DFT results

When the (0001) surface plane of hexagonal VSn2 (No. 181) (film 9.7 angstroms in thickness) is calculated with PBEsol (remark: doubtful), the workfunction is 4.20 eV.

We ran optB86b-vdW on tetragonal TiCu3Zn4 (No. 123) and found that its average DOS within approximately ±0.4 eV of the Fermi level is 0.489 states/eV per atom.

When a freestanding sheet of rhombohedral LaAuSTe (No. 166) (N = 2 layers) is calculated with rVV10, the mean distance to the closest neighbouring atom is 2.808 Å, the vertical distance between the top and bottom atoms is 21.02 Å and the average interlayer spacing is 12.17 Å.

We ran PET-MAD-S 1.6 (machine-learned potential) on a neutral In-on-Ag antisite (10-fold site) in Au3Ag2In4 (P3m1) (36-atom cell, from the pure elements) and found that its defect formation enthalpy ΔHf is -0.71 eV.

When the point defect Vac_Se[0] (site 6 of 7) in monoclinic V2Pt2SSe7 (No. 6) (24 atoms/cell) is calculated with rVV10, the average DOS within approximately ±0.4 eV of the Fermi level is 0.438 states/eV per atom, the spin polarization P close to the Fermi level is 36.33 %, the total magnetic moment per cell is 1.991 Bohr magnetons and the largest on-site spin moment is 1.005 Bohr magnetons.

When orthorhombic NbCl2I2 (No. 71) is calculated with PBEsol+DMFT, the maximum long-time d-shell magnetic moment in the paramagnetic phase is 0.000 Bohr magnetons and the maximum instantaneous local moment of a d shell is 1.579 Bohr magnetons.

When a neutral Cu interstitial in Mg3Zn4S5Se2 (R3m) (42-atom cell) is calculated with WC, the computed largest Eg near the Fermi energy is 1.647 eV and the computed HOMO-LUMO energy gap ΔEHL is 0.000 eV.

We ran HSE06 on the (11-20) surface plane of rhombohedral CsLaTe2 (No. 166) (film 9.4 angstroms in thickness) and found that its IP is 4.70 eV.

When the point defect V_Ni[0] in cubic YNi4In (No. 216) (24 atoms/cell) is calculated with r2SCAN+rVV10, the average DOS within approximately ±0.4 eV of the Fermi level is 0.767 states/eV per atom.

When the (100) surface plane of CrB-type VB (film 7.5 angstroms in thickness) is calculated with SCAN+rVV10, the average DOS within approximately ±0.2 eV of the Fermi level is 0.683 states/eV per atom.

When orthorhombic FeCo5Al6 (No. 65) is calculated with HISS, the average DOS within approximately ±0.4 eV of the Fermi level is 0.119 states/eV per atom.

When the (100) surface plane of monoclinic Nb4Au (No. 12) (film 20.2 angstroms in thickness) is calculated with mBEEF, the average DOS within approximately ±0.2 eV of the Fermi level is 1.027 states/eV per atom.

When orthorhombic HfZr5GaSb2 (No. 38) is calculated with r2SCAN, the lattice parameter a is 3.926 Å, the lattice parameter b is 13.19 Å, the c-axis lattice parameter is 7.603 Å, the mass per unit volume is 7.997 g cm⁻³, the mean distance to the closest neighbouring atom is 2.862 Å and the mean Ga–neighbor distance (6 nearest neighbors) is 2.700 Å.

When the point defect Y_Ba (4-fold site) in tetragonal Ba5SrMg4 (No. 123) (1/20 substitution) is calculated with PBEsol, the ΔE_sub is 0.64 eV.

When Ga7NiSb8 (P-4m2) (far pair) is calculated with r2SCAN+rVV10 (remark: doubtful), the pair association energy (negative favors association) is 0.135 eV.

When the (110) surface plane of tetragonal Rh4Ni (No. 87) (film 12.5 angstroms in thickness) is calculated with PBEsol, the surface energy σ is 2.97 J/m2.